Simulation summary

Within HSE06 hybrid DFT, the (11-20) CaCuAs surface (P-6m2) (6.1 Å thick layer) (remark: doubtful: it includes the strain energy of another functional's geometry) is found to have a surface energy of 1.0 J/m².
the (100) stannite-type Cu<sub>2</sub>HgSiTe<sub>4</sub> surface (6.1 Å thick layer) was studied in SevenNet-0 (machine-learned potential), where its surface energy equals 0.3 J/m².
The (010) surface of LuBiO4 (C2/c) (10.9 Å film) was studied in r2SCAN meta-GGA, where its surface energy equals 1.4 J/m².
Within r2SCAN+rVV10, the (11-20) surface of NiCuSn2 (P-3m1) (8.0 Å film) is found to have a surface energy of 1.4 J/m².
Within DFT (PBEsol), the (010) La<sub>3</sub>NPBi surface (P2<sub>1</sub>/m) (8.6 Å thick layer) is found to have a surface energy of 0.9 J/m².
the (11-20) FePd<sub>3</sub> surface (R-3m) (4.1 Å thick layer) was studied in HSE06 hybrid DFT (remark: doubtful: it includes the strain energy of another functional's geometry), where its surface energy equals 1.5 J/m².
Within DFT (PBEsol), the (10-10) Sc<sub>2</sub>Pd<sub>4</sub>ZnIn surface (R-3m) (6.5 Å thick layer) is found to have a surface energy of 1.6 J/m².
the (110) La<sub>2</sub>AuGe surface (Fm-3m) (5.3 Å thick layer) was studied in DFT (PBEsol), where its surface energy equals 0.8 J/m².